First-principles data

Crystal; Space group; System; Method; Remark; Result
MgMnSn; No. 129; In incorporated on the Sn sublattice, 1 in 8; DFT (r2SCAN); -; "density of states N(E) averaged over approximately E_F ± 0.4 eV 0.435 states/eV per atom; spin polarization near the Fermi level -26.22 %; total magnetization of the cell 31.04 Bohr magnetons; largest local spin magnetic moment μ_spin 4.081 Bohr magnetons"
Pd2PtTe6; No. 164; -; DFT-PBEsol; -; density of states N(E) averaged over approximately E_F ± 0.4 eV 0.440 states/eV per atom
MnFeCo3Ni3; C2/m; -; DFT (r2SCAN); -; "density of states N(E) averaged over approximately E_F ± 0.4 eV 0.672 states/eV per atom; spin polarization near the Fermi level -54.77 %; largest local spin magnetic moment μ_spin 3.490 Bohr magnetons"
Al4B15CMo4; No. 8; -; DFT (r2SCAN); -; density of states N(E) averaged over approximately E_F ± 0.4 eV 0.267 states/eV per atom
Ir2Lu2O7 pyrochlore; -; S incorporated on the O sublattice (next to 4 Lu), 1 in 28; hybrid DFT (HSE06); doubtful: the cells may be in different spin or electronic states, so their differences needn't come from the stated change; density of states N(E) averaged over approximately E_F ± 0.4 eV 0.155 states/eV per atom
Cu2GeSiSr2; No. 99; -; DFT (r2SCAN); -; density of states N(E) averaged over approximately E_F ± 0.4 eV 0.456 states/eV per atom
Ni2SnTi2; No. 136; neutral Sn vacancy, 40-atom cell; DFT-PBEsol; -; density of states N(E) averaged over approximately E_F ± 0.4 eV 0.724 states/eV per atom
Al3NiPt4Y2; No. 115; neutral Al vacancy (8-fold site), 30-atom cell; r²SCAN+SOC; -; density of states N(E) averaged over approximately E_F ± 0.4 eV 0.530 states/eV per atom
CN5Nb4V2; No. 156; P incorporated on the N sublattice (site 4 of 5), 1 in 20; hybrid DFT (HSE06); -; density of states N(E) averaged over approximately E_F ± 0.4 eV 0.247 states/eV per atom
NiSi; No. 59; Al incorporated on the Si sublattice, 12.5% Al; DFT (r2SCAN); -; density of states N(E) averaged over approximately E_F ± 0.4 eV 0.200 states/eV per atom
Cu4W; No. 6; neutral Cu vacancy (next to 8 Cu and 2 W), 30-atom cell; BEEF-vdW; -; density of states N(E) averaged over approximately E_F ± 0.4 eV 0.558 states/eV per atom
VIrO5; C2/c; -; hybrid DFT (HSE06); -; density of states N(E) averaged over approximately E_F ± 0.4 eV 0.156 states/eV per atom
MoSe2Te2Ti; No. 156; S incorporated on the Se sublattice (site 4 of 4), 1 in 12; r²SCAN+rVV10; -; density of states N(E) averaged over approximately E_F ± 0.4 eV 0.404 states/eV per atom
hexagonal Fe3Sn; -; Zn incorporated on the Fe sublattice, 1 in 18; hybrid DFT (HSE06); -; "density of states N(E) averaged over approximately E_F ± 0.4 eV 0.303 states/eV per atom; spin polarization near the Fermi level -26.88 %; total magnetization of the cell 50.12 Bohr magnetons; largest local spin magnetic moment μ_spin 3.150 Bohr magnetons"
Bi9CaLa2; No. 123; neutral B interstitial, 24-atom cell; DFT-PBEsol; -; density of states N(E) averaged over approximately E_F ± 0.4 eV 0.491 states/eV per atom
Al5NiRh6; No. 65; -; DFT (LDA); -; "density of states N(E) averaged over approximately E_F ± 0.4 eV 0.596 states/eV per atom; spin polarization near the Fermi level -22.96 %; largest local spin magnetic moment μ_spin 0.449 Bohr magnetons"
C5TaTi4; No. 87; Si incorporated on the C sublattice (next to 2 Ta and 4 Ti), 1 in 15; DFT (r2SCAN); -; density of states N(E) averaged over approximately E_F ± 0.4 eV 0.219 states/eV per atom
CuMnSrTe3; No. 11; -; DFT-PBEsol; -; "density of states N(E) averaged over approximately E_F ± 0.4 eV 0.450 states/eV per atom; spin polarization near the Fermi level 63.51 %; largest local spin magnetic moment μ_spin 3.854 Bohr magnetons"
AgBr3Rb; No. 87; -; mTASK; -; density of states N(E) averaged over approximately E_F ± 0.4 eV 0.208 states/eV per atom
OSc3; No. 193; -; OFR2; -; density of states N(E) averaged over approximately E_F ± 0.4 eV 1.056 states/eV per atom
Cu6IrNb3Ru6; No. 156; -; DFT (r2SCAN); -; "density of states N(E) averaged over approximately E_F ± 0.4 eV 0.648 states/eV per atom; E_mix (ref. Cu3Ru3Ir2 and Cu3Ru3Nb2, both P-3m1) 24.36 meV atom⁻¹"
CuLa4Pt3; No. 25; Al incorporated on the Pt sublattice (site 3 of 3), 1 in 12; hybrid DFT (HSE06); -; density of states N(E) averaged over approximately E_F ± 0.4 eV 0.663 states/eV per atom
SnSi6C4Ge3; Cm; neutral Si vacancy (site 3 of 6), 42-atom cell; hybrid DFT (HSE06); -; density of states N(E) averaged over approximately E_F ± 0.4 eV 0.110 states/eV per atom
Ba4O10Sc3; No. 139; Sr incorporated on the Ba sublattice (12-fold site), 1 in 8; DFT (r2SCAN); -; density of states N(E) averaged over approximately E_F ± 0.4 eV 0.961 states/eV per atom
Pd2Si2Zn; No. 12; -; hybrid DFT (HSE06); -; density of states N(E) averaged over approximately E_F ± 0.4 eV 0.252 states/eV per atom
Al3CuLa3Si2; No. 157; Sb incorporated on the Si sublattice, 1 in 6; hybrid DFT (HSE06); -; density of states N(E) averaged over approximately E_F ± 0.4 eV 0.336 states/eV per atom
Pd8Al7Ga; Fd-3m; far pair; r²SCAN+D3(BJ); -; "density of states N(E) averaged over approximately E_F ± 0.4 eV 0.319 states/eV per atom; pair interaction energy (negative = attractive) 0.018 eV"
pseudolyonsite (Cu3O8V2); -; Bi incorporated on the Cu sublattice (site 1 of 2), 1 in 6; DFT-PBEsol; not the ground state; "density of states N(E) averaged over approximately E_F ± 0.4 eV 0.256 states/eV per atom; spin polarization near the Fermi level -53.11 %; total magnetization of the cell 3.998 Bohr magnetons; largest local spin magnetic moment μ_spin 0.531 Bohr magnetons"
NbS8SnW2; No. 156; neutral S vacancy (site 1 of 8), 36-atom cell; DFT (r2SCAN); -; density of states N(E) averaged over approximately E_F ± 0.4 eV 0.259 states/eV per atom
NiAs-type ScTe; No. 194; -; HSE12s; -; density of states N(E) averaged over approximately E_F ± 0.4 eV 0.540 states/eV per atom
IrRhTi4; No. 123; neutral Ti vacancy (next to 1 Ir, 4 Rh and 9 Ti), 24-atom cell; hybrid DFT (HSE06); -; density of states N(E) averaged over approximately E_F ± 0.4 eV 0.522 states/eV per atom
In2Pd3Sb; No. 63; -; optB86b-vdW; -; density of states N(E) averaged over approximately E_F ± 0.4 eV 0.442 states/eV per atom